DFT results

GGA-PBEsol run on orthorhombic Cs2CaICl3 (space group Immm) (remark: doubtful: the cell and its end members may not have kept one structure) finished: excess enthalpy over a mechanical mixture of I4/mmm Cs2CaI4 and I4/mmm Cs2CaCl4 = 56.63 meV per atom